Compound  Space group  System  Functional  Result
C4 Si3 W1  Amm2  -  HSE12s  volume per atom 11.0 Å³ per atom
HAlSe2  Cm  -  GGA-PBEsol  ρ 3.988 g/cm^3; ⟨d_NN⟩ 1.939 Å; unit cell dimension a 6.497 Å; length of lattice vector b 3.754 Å; lattice parameter c 6.715 Å; β (conventional cell) 109.0 degrees
NaLiH4O2BrI  Pm  at 4 GPa  HSE  volume per atom 13.8 Å³ per atom
Cd1 S3 Te3 Zn5  P3m1  -  vdW-DF3-opt1  volume per atom 24.6 Å³ per atom